Computed values

Within ωB97X-D3(BJ), the gas-phase ligand exchange Al(CH3)2Cl + SiH(CH3)3 → AlH(CH3)Cl + Si(CH3)4 is found to have a new Al–H bond length in the first product of 1.58 Å, a Mayer bond order (MBO) of the newly formed Al–H bond in the first product of 0.95, a Hirshfeld partial charge on the Al atom of the first product of 0.55 e, a newly formed Si–C bond distance in product 2 of 1.88 Å, a Mayer bond order (MBO) of the newly formed Si–C bond in the second product of 1.12 and a Hirshfeld partial charge q(Si) in the second product of 0.39 e.